Hf3PdPt12 [P4/mmm, #123] by DFT (r2SCAN) => intensity reflection coefficient at 450 nm 55 %, intensity reflection coefficient at 550 nm 58 %, intensity reflection coefficient at 633 nm 61 %, intensity reflection coefficient at 650 nm 61 %
Ba3Pd2Ga9 [Immm, #71] by DFT (r2SCAN) => intensity reflection coefficient at 450 nm 54 %, intensity reflection coefficient at 550 nm 57 %, intensity reflection coefficient at 633 nm 59 %, intensity reflection coefficient at 650 nm 59 %
MgBi2 [C2/m, #12] by r2SCAN+rVV10 => intensity reflection coefficient at 450 nm 59 %, intensity reflection coefficient at 550 nm 61 %, intensity reflection coefficient at 633 nm 61 %, intensity reflection coefficient at 650 nm 62 %
Ca3Sb4 [Cmcm, #63] by r2SCAN+rVV10 => intensity reflection coefficient at 450 nm 52 %, intensity reflection coefficient at 550 nm 53 %, intensity reflection coefficient at 633 nm 51 %, intensity reflection coefficient at 650 nm 50 %
ScRu3C [Pm-3m, #221] by DFT (r2SCAN) => intensity reflection coefficient at 450 nm 57 %, intensity reflection coefficient at 550 nm 50 %, intensity reflection coefficient at 633 nm 45 %, intensity reflection coefficient at 650 nm 45 %
Y2PtZn3 [Pmm2, #25] by DFT (r2SCAN) => intensity reflection coefficient at 450 nm 50 %, intensity reflection coefficient at 550 nm 69 %, intensity reflection coefficient at 633 nm 70 %, intensity reflection coefficient at 650 nm 70 %
ScZr3 [Pmm2] by DFT (r2SCAN) => intensity reflection coefficient at 450 nm 59 %, intensity reflection coefficient at 550 nm 61 %, intensity reflection coefficient at 633 nm 59 %, intensity reflection coefficient at 650 nm 58 %
Mg6AgZn5 [Cmmm] by DFT (r2SCAN) => intensity reflection coefficient at 450 nm 81 %, intensity reflection coefficient at 550 nm 83 %, intensity reflection coefficient at 633 nm 90 %, intensity reflection coefficient at 650 nm 90 %
Ca2Pd2Ag [C2/c, #15] by DFT (r2SCAN) => intensity reflection coefficient at 450 nm 46 %, intensity reflection coefficient at 550 nm 50 %, intensity reflection coefficient at 633 nm 54 %, intensity reflection coefficient at 650 nm 55 %
Y3NiAg2In3 [P-62m, #189] by DFT (r2SCAN) => intensity reflection coefficient at 450 nm 45 %, intensity reflection coefficient at 550 nm 50 %, intensity reflection coefficient at 633 nm 56 %, intensity reflection coefficient at 650 nm 55 %
ScZrSnC [P-3m1, #164] by DFT (r2SCAN) => intensity reflection coefficient at 450 nm 44 %, intensity reflection coefficient at 550 nm 53 %, intensity reflection coefficient at 633 nm 53 %, intensity reflection coefficient at 650 nm 53 %
AgAuZn4 [C2/m, #12] by DFT (r2SCAN) => intensity reflection coefficient at 450 nm 72 %, intensity reflection coefficient at 550 nm 74 %, intensity reflection coefficient at 633 nm 76 %, intensity reflection coefficient at 650 nm 76 %
RbCo2As2 [I4/mmm] by DFT (r2SCAN) => intensity reflection coefficient at 450 nm 37 %, intensity reflection coefficient at 550 nm 34 %, intensity reflection coefficient at 633 nm 49 %, intensity reflection coefficient at 650 nm 49 %
MgMn2Pd5 [I4/mmm, #139] by DFT (r2SCAN) => intensity reflection coefficient at 450 nm 62 %, intensity reflection coefficient at 550 nm 63 %, intensity reflection coefficient at 633 nm 62 %, intensity reflection coefficient at 650 nm 63 %
EuAl2Si2 [P-3m1, #164] by DFT (r2SCAN) => intensity reflection coefficient at 450 nm 48 %, intensity reflection coefficient at 550 nm 41 %, intensity reflection coefficient at 633 nm 39 %, intensity reflection coefficient at 650 nm 39 %
BaPt5 [P6/mmm, #191] by DFT (r2SCAN) => intensity reflection coefficient at 450 nm 64 %, intensity reflection coefficient at 550 nm 61 %, intensity reflection coefficient at 633 nm 62 %, intensity reflection coefficient at 650 nm 62 %